Relaxed structures from a DFT study of SiCl4 adsorbed on Si-terminated TaSi2(10-12) precovered with 6.5 CH3O per nm²

They can include metastable forms and reference structures, such as a clean host or a free molecule. Learned potentials proposed many of the starting structures, and made any amorphous part.

A slab (C10H30O10Si60Ta27), relaxed in rev-vdW-DF2 with the first 45 atoms held:
137
Lattice="14.3049 0 0 -4.6427 10.6756 0 0 0 25" pbc="T T F"
Si 10.787 1.638 6
Si 6.519 2.264 6.038
Si -0.298 5.197 6
Si 9.74 5.822 6.038
Si 2.923 8.755 6
Si -1.344 9.381 6.038
Si 13.721 0.529 6.488
Si 2.636 4.087 6.488
Si 5.857 7.646 6.488
Ta 8.317 0.564 6.88
Si 4.068 1.101 6.86
Ta 11.538 4.123 6.88
Si 7.289 4.66 6.86
Ta 0.454 7.681 6.88
Si 10.509 8.218 6.86
Ta 0.257 3.004 7.31
Ta 3.478 6.563 7.31
Ta 6.698 10.121 7.31
Ta 1.67 0.107 7.74
Ta 4.891 3.665 7.74
Ta 8.112 7.224 7.74
Si 9.069 3.049 7.759
Si -2.015 6.607 7.759
Si 1.205 10.166 7.759
Si 12.182 1.921 8.132
Si 1.098 5.48 8.132
Si 4.319 9.038 8.132
Si 6.761 2.045 8.581
Si 2.493 2.671 8.62
Si 9.981 5.604 8.581
Si 5.714 6.229 8.62
Si -1.103 9.162 8.581
Si 8.935 9.788 8.62
Si 9.695 0.936 9.069
Si -1.389 4.494 9.069
Si 1.831 8.053 9.069
Si 0.042 1.508 9.442
Si 3.263 5.067 9.442
Si 6.483 8.625 9.442
Ta 4.291 0.971 9.461
Ta 7.512 4.53 9.461
Ta 10.733 8.088 9.461
Ta 10.536 3.411 9.891
Ta -0.548 6.97 9.891
Ta 2.672 10.528 9.891
Ta 11.95 0.522 10.28
Si 5.054 3.464 10.319
Ta 0.864 4.079 10.283
Si 8.273 7.009 10.316
Ta 4.095 7.638 10.298
Si -2.811 10.575 10.322
Si 8.184 2.314 10.691
Si 11.394 5.876 10.677
Si 0.311 9.437 10.685
Si 12.774 3.083 11.134
Si 1.7 6.635 11.132
Si 4.92 10.197 11.136
Si 9.123 9.58 11.234
Si 2.677 2.455 11.271
Si 5.884 6.018 11.33
Si 8.87 4.907 11.749
Si -2.206 8.49 11.744
Si 5.622 1.383 11.772
Ta 0.235 1.42 12.004
Ta 3.462 4.942 12
Ta 6.713 8.531 11.985
Si -0.692 5.417 12.148
Si 2.533 8.97 12.133
Si 10.375 1.881 12.166
Ta 3.311 0.244 12.429
Ta 6.546 3.773 12.406
Ta 9.759 7.374 12.386
Ta 7.94 0.812 12.8
Ta 11.141 4.397 12.805
Ta 0.069 7.933 12.795
Si 12.181 0.339 12.883
Si 1.09 3.887 12.906
Si 4.345 7.456 12.932
Si -3.686 9.917 13.163
Si 7.429 6.359 13.285
Si 4.215 2.903 13.351
Si 8.805 3.133 13.547
Si -2.242 6.688 13.471
Si 0.981 10.216 13.453
Si 13.009 2.842 13.743
Si 1.912 6.346 13.745
Si 5.189 9.922 13.723
O 3.425 1.632 14.248
O 10.011 8.703 14.265
O 5.516 3.461 14.43
O 9.882 3.975 14.608
O -1.289 7.545 14.642
O 6.602 0.306 14.681
O 7.308 6.029 14.94
H 8.22 9.253 15.196
H 0.424 1.239 15.38
O -1.137 2.631 15.413
O 2.099 6.158 15.412
C 9.213 8.845 15.449
O 5.587 9.718 15.368
H 3.729 4.857 15.542
C 3.417 1.272 15.632
H 5.356 6.369 15.607
H 2.826 9.279 15.568
C 6.076 3.224 15.731
H 2.635 0.509 15.768
H 6.51 2.217 15.782
H 6.473 7.732 15.85
H 11.53 0.598 15.888
H 4.389 0.849 15.927
H 6.853 3.982 15.892
H -0.634 5.972 15.872
C 6.397 6.635 15.856
C -0.97 7.018 15.943
H 9.093 7.845 15.889
C 2.347 10.229 15.85
H 9.8 0.991 16.022
C 10.002 4.152 16.02
C -0.114 1.907 16.077
H 2.156 4.19 16.077
C 2.785 5.1 16.058
C 10.542 0.181 16.16
H 3.189 2.154 16.249
H 9.728 9.512 16.157
H 11.017 3.855 16.323
H 9.821 5.212 16.259
H 7.698 0.165 16.424
H -0.155 7.626 16.36
H 0.613 2.608 16.524
H 5.289 3.338 16.494
H 9.257 3.527 16.537
H 1.451 10.02 16.459
H -1.867 7.084 16.581
H -0.561 1.302 16.884
H 6.629 6.251 16.863
H 3.003 5.404 17.095
H 5.912 10.551 17.218

A slab (C10H30O10Si60Ta27), relaxed in rev-vdW-DF2 with the first 45 atoms held:
137
Lattice="14.3049 0 0 -4.6427 10.6756 0 0 0 25" pbc="T T F"
Si 10.787 1.638 6
Si 6.519 2.264 6.038
Si -0.298 5.197 6
Si 9.74 5.822 6.038
Si 2.923 8.755 6
Si -1.344 9.381 6.038
Si 13.721 0.529 6.488
Si 2.636 4.087 6.488
Si 5.857 7.646 6.488
Ta 8.317 0.564 6.88
Si 4.068 1.101 6.86
Ta 11.538 4.123 6.88
Si 7.289 4.66 6.86
Ta 0.454 7.681 6.88
Si 10.509 8.218 6.86
Ta 0.257 3.004 7.31
Ta 3.478 6.563 7.31
Ta 6.698 10.121 7.31
Ta 1.67 0.107 7.74
Ta 4.891 3.665 7.74
Ta 8.112 7.224 7.74
Si 9.069 3.049 7.759
Si -2.015 6.607 7.759
Si 1.205 10.166 7.759
Si 12.182 1.921 8.132
Si 1.098 5.48 8.132
Si 4.319 9.038 8.132
Si 6.761 2.045 8.581
Si 2.493 2.671 8.62
Si 9.981 5.604 8.581
Si 5.714 6.229 8.62
Si -1.103 9.162 8.581
Si 8.935 9.788 8.62
Si 9.695 0.936 9.069
Si -1.389 4.494 9.069
Si 1.831 8.053 9.069
Si 0.042 1.508 9.442
Si 3.263 5.067 9.442
Si 6.483 8.625 9.442
Ta 4.291 0.971 9.461
Ta 7.512 4.53 9.461
Ta 10.733 8.088 9.461
Ta 10.536 3.411 9.891
Ta -0.548 6.97 9.891
Ta 2.672 10.528 9.891
Ta 11.95 0.525 10.283
Si 5.055 3.46 10.316
Ta 0.862 4.08 10.273
Si 8.276 7.009 10.324
Ta 4.096 7.641 10.296
Si -2.805 10.569 10.325
Si 8.18 2.318 10.689
Si 11.396 5.876 10.688
Si 0.309 9.433 10.696
Si 12.774 3.09 11.141
Si 1.7 6.645 11.142
Si 4.917 10.197 11.135
Si 2.675 2.452 11.249
Si 9.121 9.575 11.227
Si 5.888 6.021 11.324
Si 5.611 1.381 11.773
Si 8.868 4.91 11.762
Si -2.199 8.481 11.756
Ta 0.241 1.421 11.988
Ta 3.465 4.943 11.984
Ta 6.711 8.54 11.983
Si 2.525 8.977 12.139
Si 10.362 1.884 12.159
Si -0.697 5.423 12.153
Ta 3.297 0.249 12.448
Ta 6.541 3.777 12.408
Ta 9.76 7.374 12.407
Ta 7.93 0.82 12.792
Ta 11.142 4.385 12.817
Ta 0.077 7.931 12.822
Si 12.165 0.347 12.889
Si 1.083 3.862 12.88
Si 4.327 7.443 12.929
Si -3.701 9.921 13.149
Si 4.185 2.891 13.324
Si 7.412 6.378 13.283
Si 8.8 3.135 13.55
Si -2.245 6.674 13.5
Si 0.975 10.226 13.481
Si 12.965 2.717 13.733
Si 1.87 6.209 13.744
Si 5.154 9.893 13.72
O 3.457 1.639 14.286
O 9.986 8.748 14.287
O 5.474 3.432 14.41
O 6.601 0.4 14.643
O 9.913 3.893 14.646
O -1.215 7.431 14.677
O 7.222 6.004 14.919
H 8.092 9.116 15.093
H 1.559 1.705 15.156
C 2.616 1.819 15.444
O -0.95 2.405 15.36
O 2.202 5.762 15.351
C 9.132 8.973 15.423
O 5.547 9.681 15.366
H 5.222 6.051 15.522
H -1.904 9.192 15.557
C 5.853 3.081 15.742
H 6.944 2.938 15.781
C 6.203 6.482 15.796
H 6.125 7.58 15.774
C -1.564 8.183 15.841
H 2.919 9.608 15.793
H 9.87 0.999 15.949
H 2.776 2.823 15.868
C 2.326 10.526 15.918
H 11.569 0.46 15.975
H 5.354 2.15 16.043
H -1.292 4.375 16.012
C 9.788 4.399 15.977
H 9.223 5.343 15.968
H 9.477 9.866 15.969
H 0.394 3.812 16.124
H 1.441 7.546 16.142
H 9.192 8.082 16.066
C 10.529 0.136 16.165
H 2.889 1.05 16.185
C -0.659 3.494 16.232
H 7.574 0.602 16.445
H 5.563 3.896 16.422
H 10.802 4.554 16.372
C 2.07 6.682 16.424
H -2.364 7.661 16.392
H -0.668 8.263 16.474
H 1.412 10.31 16.497
H 9.261 3.658 16.601
H 3.062 7.061 16.727
H 6.463 6.156 16.817
H 5.781 10.53 17.225
H -0.838 3.167 17.268
H 1.608 6.168 17.284

A slab (C10H30O10Si60Ta27), relaxed in rev-vdW-DF2 with the first 45 atoms held:
137
Lattice="14.3049 0 0 -4.6427 10.6756 0 0 0 25" pbc="T T F"
Si 10.787 1.638 6
Si 6.519 2.264 6.038
Si -0.298 5.197 6
Si 9.74 5.822 6.038
Si 2.923 8.755 6
Si -1.344 9.381 6.038
Si 13.721 0.529 6.488
Si 2.636 4.087 6.488
Si 5.857 7.646 6.488
Ta 8.317 0.564 6.88
Si 4.068 1.101 6.86
Ta 11.538 4.123 6.88
Si 7.289 4.66 6.86
Ta 0.454 7.681 6.88
Si 10.509 8.218 6.86
Ta 0.257 3.004 7.31
Ta 3.478 6.563 7.31
Ta 6.698 10.121 7.31
Ta 1.67 0.107 7.74
Ta 4.891 3.665 7.74
Ta 8.112 7.224 7.74
Si 9.069 3.049 7.759
Si -2.015 6.607 7.759
Si 1.205 10.166 7.759
Si 12.182 1.921 8.132
Si 1.098 5.48 8.132
Si 4.319 9.038 8.132
Si 6.761 2.045 8.581
Si 2.493 2.671 8.62
Si 9.981 5.604 8.581
Si 5.714 6.229 8.62
Si -1.103 9.162 8.581
Si 8.935 9.788 8.62
Si 9.695 0.936 9.069
Si -1.389 4.494 9.069
Si 1.831 8.053 9.069
Si 0.042 1.508 9.442
Si 3.263 5.067 9.442
Si 6.483 8.625 9.442
Ta 4.291 0.971 9.461
Ta 7.512 4.53 9.461
Ta 10.733 8.088 9.461
Ta 10.536 3.411 9.891
Ta -0.548 6.97 9.891
Ta 2.672 10.528 9.891
Ta 11.947 0.525 10.287
Si 5.055 3.464 10.319
Ta 0.861 4.077 10.284
Si 8.26 7.007 10.291
Ta 4.09 7.637 10.294
Si -2.809 10.591 10.315
Si 8.187 2.309 10.693
Si 11.401 5.871 10.676
Si 0.313 9.433 10.683
Si 12.773 3.077 11.136
Si 1.689 6.631 11.139
Si 4.932 10.184 11.133
Si 2.682 2.462 11.258
Si 5.875 6.013 11.337
Si 9.108 9.614 11.291
Si -2.184 8.482 11.706
Si 5.626 1.38 11.77
Si 8.86 4.893 11.752
Ta 0.263 1.427 11.984
Ta 3.458 4.943 12.003
Ta 6.737 8.519 12.001
Si 2.53 8.967 12.136
Si 10.376 1.881 12.159
Si -0.73 5.436 12.175
Ta 9.752 7.362 12.299
Ta 3.301 0.252 12.402
Ta 6.541 3.762 12.409
Ta 7.95 0.804 12.8
Ta 11.139 4.4 12.802
Ta 0.055 7.937 12.808
Si 12.219 0.372 12.911
Si 1.078 3.906 12.901
Si 4.348 7.453 12.93
Si 4.197 2.884 13.346
Si 7.448 6.337 13.267
Si -3.706 9.869 13.271
Si 0.974 10.223 13.449
Si -2.345 6.748 13.511
Si 8.809 3.129 13.551
Si 13.039 2.873 13.739
Si 1.925 6.372 13.747
Si 5.214 9.928 13.732
O 3.402 1.62 14.239
O 5.506 3.423 14.411
O 9.874 3.999 14.605
O -1.29 7.587 14.62
O 6.606 0.321 14.665
O 7.333 5.933 14.898
O -3.845 9.854 14.958
O -1.097 2.727 15.408
O 2.182 6.192 15.404
H 9.75 7.944 15.434
O 5.593 9.68 15.371
H 4.19 5.619 15.492
H 8.54 9.258 15.52
C 3.399 1.234 15.623
H 2.812 9.295 15.572
H 2.643 0.446 15.742
C 6.023 3.236 15.737
H 6.689 7.79 15.662
C 9.599 9.007 15.706
H 0.384 1.29 15.767
H 6.495 2.248 15.823
C 2.355 10.259 15.844
H 11.613 0.479 15.935
H 4.389 0.852 15.913
H 0.904 3.003 15.915
H 6.763 4.028 15.908
H 3.005 4.343 15.898
H -0.628 6.052 15.891
C -0.962 7.101 15.934
C 10.057 4.061 16.021
C 3.222 5.424 15.987
C 7.015 6.793 15.992
H 9.899 0.952 16.08
C 0.074 2.295 16.095
C 10.603 0.105 16.194
H 3.138 2.101 16.248
H 10.99 3.542 16.288
H 10.12 5.122 16.312
H -0.143 7.72 16.323
H 7.73 0.193 16.392
H 5.204 3.329 16.467
H 9.197 3.592 16.525
H 1.466 10.082 16.471
H 6.196 6.336 16.574
H 7.896 6.887 16.65
H -1.852 7.191 16.577
H 9.823 9.144 16.776
H 3.292 5.687 17.054
H -0.149 2.278 17.174
H 5.958 10.445 17.242

A slab (C10H30O10Si60Ta27), relaxed in rev-vdW-DF2 with the first 45 atoms held:
137
Lattice="14.3049 0 0 -4.6427 10.6756 0 0 0 25" pbc="T T F"
Si 10.787 1.638 6
Si 6.519 2.264 6.038
Si -0.298 5.197 6
Si 9.74 5.822 6.038
Si 2.923 8.755 6
Si -1.344 9.381 6.038
Si 13.721 0.529 6.488
Si 2.636 4.087 6.488
Si 5.857 7.646 6.488
Ta 8.317 0.564 6.88
Si 4.068 1.101 6.86
Ta 11.538 4.123 6.88
Si 7.289 4.66 6.86
Ta 0.454 7.681 6.88
Si 10.509 8.218 6.86
Ta 0.257 3.004 7.31
Ta 3.478 6.563 7.31
Ta 6.698 10.121 7.31
Ta 1.67 0.107 7.74
Ta 4.891 3.665 7.74
Ta 8.112 7.224 7.74
Si 9.069 3.049 7.759
Si -2.015 6.607 7.759
Si 1.205 10.166 7.759
Si 12.182 1.921 8.132
Si 1.098 5.48 8.132
Si 4.319 9.038 8.132
Si 6.761 2.045 8.581
Si 2.493 2.671 8.62
Si 9.981 5.604 8.581
Si 5.714 6.229 8.62
Si -1.103 9.162 8.581
Si 8.935 9.788 8.62
Si 9.695 0.936 9.069
Si -1.389 4.494 9.069
Si 1.831 8.053 9.069
Si 0.042 1.508 9.442
Si 3.263 5.067 9.442
Si 6.483 8.625 9.442
Ta 4.291 0.971 9.461
Ta 7.512 4.53 9.461
Ta 10.733 8.088 9.461
Ta 10.536 3.411 9.891
Ta -0.548 6.97 9.891
Ta 2.672 10.528 9.891
Ta 11.95 0.522 10.28
Si 5.055 3.462 10.316
Ta 0.864 4.08 10.283
Si 8.271 7.009 10.315
Ta 4.094 7.64 10.299
Si -2.809 10.575 10.325
Si 8.183 2.315 10.689
Si 11.394 5.878 10.675
Si 0.312 9.431 10.697
Si 12.774 3.08 11.13
Si 1.7 6.645 11.149
Si 4.919 10.197 11.136
Si 9.125 9.581 11.233
Si 2.676 2.452 11.265
Si 5.885 6.023 11.331
Si 8.866 4.91 11.748
Si -2.197 8.491 11.75
Si 5.621 1.382 11.77
Ta 0.235 1.42 12.005
Ta 3.464 4.944 11.988
Ta 6.714 8.534 11.981
Si -0.699 5.417 12.138
Si 2.532 8.976 12.14
Si 10.369 1.881 12.163
Ta 3.312 0.246 12.435
Ta 6.542 3.777 12.404
Ta 9.76 7.376 12.382
Ta 7.938 0.82 12.797
Ta 11.136 4.396 12.798
Ta 0.076 7.925 12.823
Si 12.177 0.338 12.884
Si 1.081 3.877 12.902
Si 4.332 7.444 12.937
Si -3.691 9.916 13.168
Si 4.205 2.914 13.345
Si 7.436 6.366 13.283
Si 8.801 3.138 13.546
Si -2.248 6.683 13.465
Si 0.981 10.219 13.473
Si 12.99 2.833 13.733
Si 5.176 9.902 13.717
Si 1.851 6.2 13.758
O 3.434 1.642 14.244
O 10 8.702 14.269
O 5.502 3.485 14.413
O 9.883 3.976 14.606
O 6.599 0.379 14.662
O -1.316 7.536 14.652
O 7.34 6.05 14.943
H 8.161 9.177 15.147
O -1.145 2.651 15.404
O 2.237 5.749 15.357
C 9.173 8.849 15.434
O 5.573 9.674 15.363
H 0.372 1.221 15.53
C 3.362 1.353 15.643
H 5.347 6.029 15.56
C 5.993 3.284 15.745
H 2.976 9.536 15.687
H 2.539 0.639 15.791
C 6.309 6.507 15.817
H 6.187 7.6 15.769
H 11.578 0.489 15.918
H 6.268 2.233 15.895
H 6.875 3.924 15.871
H -0.454 6.116 15.934
H 9.107 7.864 15.92
C 2.367 10.427 15.889
H 4.302 0.895 15.988
H 9.865 0.964 16.011
C 0.006 2.127 16.047
C 9.993 4.163 16.016
C -1.056 7.038 15.972
H 0.819 2.875 16.051
H 3.499 7.248 16.087
H 9.631 9.582 16.117
C 10.565 0.12 16.165
H 3.164 2.278 16.205
H 11.018 3.907 16.321
H 9.766 5.215 16.252
C 2.561 6.719 16.342
H 7.613 0.479 16.453
H 9.273 3.509 16.534
H 5.216 3.585 16.465
H -2.014 6.836 16.478
H 1.764 7.475 16.451
H -0.507 7.819 16.518
H 1.475 10.147 16.475
H 6.585 6.214 16.844
H -0.257 1.871 17.087
H 5.895 10.489 17.222
H 2.697 6.202 17.305

A slab (C10Cl4H30O10Si61Ta27), relaxed in rev-vdW-DF2 with the first 45 atoms held:
142
Lattice="14.3049 0 0 -4.6427 10.6756 0 0 0 27.5" pbc="T T F"
Si 10.787 1.638 6
Si 6.519 2.264 6.038
Si -0.298 5.197 6
Si 9.74 5.822 6.038
Si 2.923 8.755 6
Si -1.344 9.381 6.038
Si 13.721 0.529 6.488
Si 2.636 4.087 6.488
Si 5.857 7.646 6.488
Ta 8.317 0.564 6.88
Si 4.068 1.101 6.86
Ta 11.538 4.123 6.88
Si 7.289 4.66 6.86
Ta 0.454 7.681 6.88
Si 10.509 8.218 6.86
Ta 0.257 3.004 7.31
Ta 3.478 6.563 7.31
Ta 6.698 10.121 7.31
Ta 1.67 0.107 7.74
Ta 4.891 3.665 7.74
Ta 8.112 7.224 7.74
Si 9.069 3.049 7.759
Si -2.015 6.607 7.759
Si 1.205 10.166 7.759
Si 12.182 1.921 8.132
Si 1.098 5.48 8.132
Si 4.319 9.038 8.132
Si 6.761 2.045 8.581
Si 2.493 2.671 8.62
Si 9.981 5.604 8.581
Si 5.714 6.229 8.62
Si -1.103 9.162 8.581
Si 8.935 9.788 8.62
Si 9.695 0.936 9.069
Si -1.389 4.494 9.069
Si 1.831 8.053 9.069
Si 0.042 1.508 9.442
Si 3.263 5.067 9.442
Si 6.483 8.625 9.442
Ta 4.291 0.971 9.461
Ta 7.512 4.53 9.461
Ta 10.733 8.088 9.461
Ta 10.536 3.411 9.891
Ta -0.548 6.97 9.891
Ta 2.672 10.528 9.891
Ta 11.951 0.525 10.286
Si 5.055 3.46 10.316
Ta 0.862 4.08 10.273
Si 8.275 7.009 10.322
Ta 4.096 7.642 10.296
Si -2.805 10.569 10.325
Si 8.18 2.318 10.69
Si 11.397 5.877 10.684
Si 0.31 9.433 10.697
Si 12.774 3.089 11.139
Si 1.7 6.645 11.143
Si 4.917 10.198 11.136
Si 2.675 2.451 11.249
Si 9.122 9.574 11.226
Si 5.887 6.022 11.325
Si 5.611 1.381 11.774
Si 8.866 4.91 11.76
Si -2.197 8.481 11.753
Ta 0.24 1.422 11.991
Ta 3.466 4.943 11.984
Ta 6.712 8.54 11.983
Si 2.525 8.978 12.139
Si 10.361 1.884 12.161
Si -0.694 5.421 12.152
Ta 3.298 0.248 12.45
Ta 6.54 3.778 12.41
Ta 9.763 7.372 12.401
Ta 7.93 0.821 12.793
Ta 11.14 4.386 12.812
Ta 0.078 7.931 12.823
Si 12.165 0.348 12.894
Si 1.086 3.862 12.88
Si 4.326 7.444 12.93
Si -3.699 9.92 13.147
Si 4.182 2.89 13.326
Si 7.413 6.378 13.284
Si -2.242 6.671 13.492
Si 0.975 10.226 13.484
Si 8.8 3.138 13.551
Si 12.966 2.728 13.732
Si 1.873 6.211 13.745
Si 5.155 9.893 13.723
O 3.451 1.638 14.29
O 9.989 8.728 14.267
O 5.471 3.432 14.411
O 6.603 0.401 14.645
O 9.916 3.897 14.643
O -1.218 7.426 14.673
O 7.227 6.009 14.922
H 8.098 9.073 15.096
H 1.552 1.716 15.157
C 2.61 1.813 15.448
O -0.961 2.482 15.375
O 2.208 5.764 15.352
C 9.143 8.923 15.412
O 5.548 9.693 15.371
H 5.223 6.052 15.511
H -1.918 9.168 15.586
C 5.847 3.083 15.745
H 6.939 2.953 15.789
H -1.211 4.525 15.814
C 6.202 6.48 15.795
H 6.125 7.579 15.781
C -1.58 8.152 15.85
H 2.918 9.611 15.798
H 9.894 1.031 15.896
H 2.781 2.809 15.885
C 2.329 10.531 15.921
H 11.58 0.457 15.991
H 5.358 2.146 16.042
C 9.801 4.401 15.977
H 9.243 5.349 15.973
H 9.21 8.017 16.033
H 9.493 9.803 15.973
C 10.527 0.16 16.154
H 2.871 1.03 16.179
C -0.692 3.622 16.19
H 0.39 3.844 16.2
H 1.441 7.542 16.154
H 7.58 0.607 16.444
H 5.543 3.894 16.425
H 10.818 4.548 16.367
C 2.09 6.688 16.423
H -2.386 7.618 16.378
H -0.692 8.218 16.497
H 1.416 10.32 16.503
H 9.27 3.663 16.602
H 3.085 7.085 16.699
H 6.454 6.145 16.816
H -1.034 3.415 17.217
H 5.742 10.583 17.217
H 1.66 6.172 17.298
Cl -0.321 0.791 18.302
Cl 7.73 8.585 18.714
Cl -3.277 8.721 19.11
Si 9.276 9.737 19.368
Cl 9.027 10.152 21.346

A slab (C10Cl4H30O10Si61Ta27), relaxed in rev-vdW-DF2 with the first 45 atoms held:
142
Lattice="14.3049 0 0 -4.6427 10.6756 0 0 0 27.5" pbc="T T F"
Si 10.787 1.638 6
Si 6.519 2.264 6.038
Si -0.298 5.197 6
Si 9.74 5.822 6.038
Si 2.923 8.755 6
Si -1.344 9.381 6.038
Si 13.721 0.529 6.488
Si 2.636 4.087 6.488
Si 5.857 7.646 6.488
Ta 8.317 0.564 6.88
Si 4.068 1.101 6.86
Ta 11.538 4.123 6.88
Si 7.289 4.66 6.86
Ta 0.454 7.681 6.88
Si 10.509 8.218 6.86
Ta 0.257 3.004 7.31
Ta 3.478 6.563 7.31
Ta 6.698 10.121 7.31
Ta 1.67 0.107 7.74
Ta 4.891 3.665 7.74
Ta 8.112 7.224 7.74
Si 9.069 3.049 7.759
Si -2.015 6.607 7.759
Si 1.205 10.166 7.759
Si 12.182 1.921 8.132
Si 1.098 5.48 8.132
Si 4.319 9.038 8.132
Si 6.761 2.045 8.581
Si 2.493 2.671 8.62
Si 9.981 5.604 8.581
Si 5.714 6.229 8.62
Si -1.103 9.162 8.581
Si 8.935 9.788 8.62
Si 9.695 0.936 9.069
Si -1.389 4.494 9.069
Si 1.831 8.053 9.069
Si 0.042 1.508 9.442
Si 3.263 5.067 9.442
Si 6.483 8.625 9.442
Ta 4.291 0.971 9.461
Ta 7.512 4.53 9.461
Ta 10.733 8.088 9.461
Ta 10.536 3.411 9.891
Ta -0.548 6.97 9.891
Ta 2.672 10.528 9.891
Ta 11.951 0.525 10.286
Si 5.055 3.46 10.316
Ta 0.862 4.08 10.273
Si 8.275 7.009 10.322
Ta 4.096 7.642 10.296
Si -2.805 10.569 10.325
Si 8.18 2.318 10.69
Si 11.397 5.877 10.684
Si 0.31 9.433 10.697
Si 12.774 3.089 11.139
Si 1.7 6.645 11.143
Si 4.917 10.197 11.136
Si 2.675 2.451 11.249
Si 9.121 9.574 11.226
Si 5.887 6.021 11.325
Si 5.611 1.381 11.774
Si 8.866 4.91 11.76
Si -2.197 8.481 11.753
Ta 0.24 1.422 11.991
Ta 3.465 4.942 11.985
Ta 6.712 8.54 11.983
Si 2.525 8.978 12.139
Si 10.361 1.884 12.161
Si -0.694 5.42 12.152
Ta 3.298 0.248 12.45
Ta 6.54 3.778 12.41
Ta 9.763 7.372 12.401
Ta 7.93 0.821 12.793
Ta 11.14 4.386 12.812
Ta 0.078 7.931 12.823
Si 12.165 0.348 12.894
Si 1.086 3.862 12.88
Si 4.327 7.444 12.93
Si -3.699 9.92 13.147
Si 4.181 2.889 13.326
Si 7.413 6.378 13.284
Si -2.242 6.671 13.492
Si 0.975 10.227 13.484
Si 8.8 3.138 13.552
Si 12.966 2.728 13.731
Si 1.874 6.211 13.746
Si 5.157 9.895 13.724
O 3.451 1.638 14.29
O 9.989 8.728 14.267
O 5.471 3.431 14.41
O 6.603 0.4 14.645
O 9.916 3.896 14.644
O -1.218 7.426 14.673
O 7.226 6.007 14.922
H 8.097 9.07 15.095
H 1.552 1.716 15.157
C 2.61 1.812 15.448
O -0.962 2.481 15.374
O 2.206 5.762 15.352
C 9.143 8.924 15.411
O 5.55 9.694 15.372
H 5.225 6.061 15.521
H -1.922 9.168 15.583
C 5.848 3.083 15.745
H 6.94 2.95 15.788
H -1.212 4.524 15.813
C 6.207 6.486 15.799
H 6.135 7.584 15.782
C -1.583 8.153 15.849
H 2.915 9.604 15.795
H 9.898 1.031 15.899
H 2.781 2.808 15.886
C 2.329 10.527 15.92
H 11.583 0.456 15.993
H 5.356 2.148 16.044
C 9.801 4.402 15.977
H 9.246 5.352 15.97
H 9.212 8.019 16.034
H 9.49 9.806 15.971
H 1.43 7.538 16.149
C 10.531 0.16 16.156
H 2.871 1.029 16.179
C -0.695 3.62 16.191
H 0.387 3.841 16.205
H 7.584 0.6 16.443
H 5.548 3.896 16.423
H 10.817 4.547 16.368
C 2.063 6.676 16.429
H -2.389 7.619 16.376
H -0.696 8.221 16.498
H 1.416 10.318 16.503
H 9.267 3.667 16.602
H 3.052 7.06 16.738
H 6.464 6.152 16.819
H -1.041 3.413 17.216
H 5.745 10.581 17.219
H 1.602 6.156 17.286
Cl -0.24 0.808 18.285
Cl 7.778 8.627 18.733
Cl -3.226 8.727 19.117
Si 9.34 9.766 19.37
Cl 9.101 10.207 21.343
